First-principles data

At the DFT (r2SCAN) level, CdZnSi2As4 [I-4] shows an electron Fröhlich parameter α_e of 0.090, a stabilisation energy of the electron polaron of 2.9 meV, an effective mass of the electron polaron of 0.099 m0, a hole–LO-phonon Fröhlich coupling α_h of 0.165, an E_bind of the hole polaron of 5.2 meV and an average energy of the polar longitudinal-optic modes of 32 meV.
According to r2SCAN + SOC, electron transport in BaY2S4 [Pnma] has a Seebeck coefficient α for a doping density of 1e+18/cm³ at 300 K of -428 μV K⁻¹, a Seebeck coefficient α for a doping density of 1e+19/cm³ at 300 K of -236 μV K⁻¹ and a Seebeck coefficient α for a doping density of 1e+20/cm³ at 300 K of -85 μV K⁻¹.